Formula	System	Functional	Remark	Reaction energy of the ligand's uptake [eV]
α-AlF₃(01-12), six-coordinated site	reaction Al(C2H5)2* + F* + C2H6(g) → Al(C2H5)3* + HF(g) at a top Al atom (originally bonded to 6 F), surface area of 1.92 nm² per cell	r2SCAN+rVV10	not checked against measurements; a state may be metastable	3.34